formula  symmetry  case  functional  remark  result  measured
CuCo2O3  I4/mmm  -  SevenNet-0 (machine-learned potential)  not the ground state; doubtful: it relaxed to a cell whose proportions differ from the given one's by over 8%  c44 36.01 GPa; Poisson's ratio (Voigt–Reuss–Hill average) 0.414; polycrystalline P-wave velocity 5.640 km/s; shear sound speed (polycrystalline) 2.156 km/s; Debye temperature (elastic) 341.8 K  -
ordered AlP0.25As0.5Sb0.25  P3m1  at the lattice parameters of Ga4PAs2Sb  MACE-MPA-0+D3(BJ) (machine-learned potential)  -  c44 30.49 GPa; Poisson's ratio (Voigt–Reuss–Hill average) 0.315; polycrystalline P-wave velocity 5.883 km/s; shear sound speed (polycrystalline) 3.057 km/s; Debye temperature (elastic) 354.8 K  -
FeCu  R-3m  -  EAM (force field)  -  c44 31.12 GPa  -
In2AsSb  P-4m2  -  GGA-PBE  -  c44 27.04 GPa; Poisson's ratio (Voigt–Reuss–Hill average) 0.286; empirically estimated Vickers hardness 3.144 GPa; polycrystalline P-wave velocity 3.616 km/s; shear sound speed (polycrystalline) 1.980 km/s; Debye temperature (elastic) 204.2 K  -
wurtzite InAs  -  -  GFN1-xTB (tight binding)  -  c44 11.39 GPa; Poisson's ratio (Voigt–Reuss–Hill average) 0.376; empirically estimated Vickers hardness 2.168 GPa; polycrystalline P-wave velocity 3.586 km/s; shear sound speed (polycrystalline) 1.600 km/s; Debye temperature (elastic) 176.8 K  InAs (F-43m): Poisson's ratio 0.28 (polycrystal), longitudinal speed of sound 4.35 km/s, transverse speed of sound 2.35 km/s; InAs (sphalerite, F-43m): Vickers hardness 3.3 GPa; InAs (zincblende, F-43m): Debye temperature 251 K (0 K, from elastic constants)
ordered In0.2Ga0.8N  R3m  -  PET-OMat-S (machine-learned potential)  -  c44 77.83 GPa  -
ordered Sn0.2Si0.8C  I-4  -  PET-OMat-S (machine-learned potential)  -  c44 197.2 GPa; Poisson's ratio (Voigt–Reuss–Hill average) 0.175; empirically estimated Vickers hardness 23.39 GPa; polycrystalline P-wave velocity 9.654 km/s; shear sound speed (polycrystalline) 6.061 km/s; Debye temperature (elastic) 881.1 K  -
LiZn  Pm-3m  -  PET-OMat-S (machine-learned potential)  -  c44 43.28 GPa; Poisson's ratio (Voigt–Reuss–Hill average) 0.280  -